DFT results

BaSe3 (No. 7), Sb_Se (site 3 of 3), 1-in-24 replacement by rMS-RPBEl (remark: doubtful: it includes the strain energy of another functional's geometry) -> substitutional energy 1.2 eV
Al7P5As2 (No. 160), Ge_As (site 1 of 2), 1-in-8 replacement by PET-OMat-S (machine-learned potential) -> substitutional energy 1.8 eV
TaMo7N8 (No. 8), O_N (site 5 of 6), 1-in-16 replacement by r2SCAN meta-GGA -> substitutional energy -1.4 eV
HfPd3 (Pm-3m), Zr substituting for Hf, 1 in 8 by r2SCAN meta-GGA -> substitutional energy 0.2 eV
orthorhombic ZnSiN2, Fe_Si, 1-in-8 replacement by BEEF-vdW (remark: doubtful: it includes the strain energy of another functional's geometry) -> substitutional energy 4.9 eV
Zr6CuBi2 (No. 157), Sb_Bi, 1-in-6 replacement by DFT (PBEsol) -> substitutional energy -0.9 eV
betaII-Li2FeSiO4, Cr_Fe, 1-in-4 replacement by DFT (PBEsol) -> substitutional energy -0.2 eV
InAl4P3Sb2 (Cm), As substituting for P (site 3 of 3), 1 in 9 by N12 -> substitutional energy 0.2 eV
ringwoodite (Mg2SiO4), Te_Si, 1-in-8 replacement by r2SCAN meta-GGA -> substitutional energy 7.6 eV
Hf2Ti2BiSb (No. 107), Cd_Sb, 1-in-5 replacement by DFT (PBEsol) -> substitutional energy 1.9 eV
L10 AuCu (No. 123), Ag_Au, 1-in-16 replacement by optB88-vdW (remark: doubtful: it includes the strain energy of another functional's geometry) -> substitutional energy 0.3 eV
RhPd4Zn5 (No. 123), Cd_Zn (site 1 of 3), 1-in-20 replacement by r2SCAN+SOC (remark: doubtful: it includes the strain energy of another functional's geometry) -> substitutional energy 0.6 eV
Hf2TiMoN2 (No. 38), S_N (next to 4 Hf, 1 Mo and 1 Ti), 1-in-8 replacement by r2SCAN+SOC (remark: doubtful: it includes the strain energy of another functional's geometry) -> substitutional energy 2.4 eV
Heusler NbRu2Al, Ge_Al, 1-in-8 replacement by HSE06 hybrid DFT -> substitutional energy 1.4 eV
MgLaPd2Ga (I-4m2), Ge substituting for Ga, 1 in 5 by SG4 -> substitutional energy 0.0 eV
Si-III, Ga_Si, 1-in-64 replacement by PET-OMat-S (machine-learned potential) -> substitutional energy 0.4 eV
Mg2GaAl3O8 (No. 160), F_O (next to 3 Al and 1 Mg), 1-in-32 replacement by HSE06 hybrid DFT -> substitutional energy 2.1 eV
BaCaAg2As2 (No. 164), Zn_Ag, 1-in-8 replacement by MACE-MPA-0 (machine-learned potential) -> substitutional energy 0.0 eV
Zr2Si (No. 140), Sn_Si, 1-in-8 replacement by HSE06 hybrid DFT -> substitutional energy 1.2 eV
RbUO3 (No. 221), Cs_Rb, 1-in-8 replacement by DFT (PBEsol) -> substitutional energy 0.3 eV
Mg2ScTaO6 (No. 146), Ti_Sc, 1-in-4 replacement by DFT (PBEsol) (remark: doubtful) -> substitutional energy 2.2 eV
H-phase Ti2AlC, Pt_Al, 1-in-8 replacement by HSE06 hybrid DFT -> substitutional energy -0.3 eV
chalcopyrite-type ZnSnSb2, Ta_Zn, 1-in-8 replacement by r2SCAN+rVV10 (remark: doubtful: it includes the strain energy of another functional's geometry) -> substitutional energy 2.7 eV
B2 PdIn, Sc_In, 1-in-16 replacement by DFT (PBEsol) -> substitutional energy -1.3 eV